Simulation summary

When a surface Ru atom (bonded to 9 Ru, and to O of the adsorbate; level with the adsorbate-free surface's top heavy atom) beside the adsorbed product of the step MoO2Cl* → MoO2* + Cl* (earlier: MoO2Cl2 dissociates at its bond to Cl) on bare Ru(0001) (coverage 0.99 per nm²) is calculated with RPBE ΔSCF on r2SCAN+rVV10 geometries (remark: its lab check passed, but had no case like this; the product may have lower forms), the core-level Ru 3d5/2 binding energy (from the Fermi level, calibrated to one measured line) is 280.00 eV and the core-level Ru 3d5/2 binding-energy shift (relative to the substrate's own line) is 0.01 eV.

When a surface Ru atom (bonded to H, 6 Al and 4 Ru, and to C of the adsorbate; 0.1 Å above the adsorbate-free surface's top heavy atom; one of 2 alike) beside intact adsorbed (2,4-dimethylpentadienyl)(ethylcyclopentadienyl)ruthenium on bare RuAl(110) (coverage 1.00 per nm²) is calculated with RPBE ΔSCF on r2SCAN+rVV10 geometries (remark: its lab check passed, but had no case like this; partly dissociated, with a bond stretched by over 18%; its calibration, in a metal, may not carry over), the core-level Ru 3d5/2 binding energy (from the Fermi level, calibrated to one measured line) is 278.81 eV.

We ran PBEsol ΔSCF on r2SCAN+rVV10 geometries on a Ru atom (in C10H8Ru; bonded to 10 C, and to 2 Ir of the surface) of reacted RuCp2 (split into C10H8Ru (on Ir) and 2 × H (on Ir)) on bare Ir(111) (coverage 0.98 per nm²) (remark: its lab check passed, but had no case like this; its calibration, in a metal, may not carry over; other products may be lower; less sure for a transition metal in a compound) and found that its core-level Ru 3d5/2 binding energy (from the Fermi level, calibrated to one measured line) is 280.64 eV.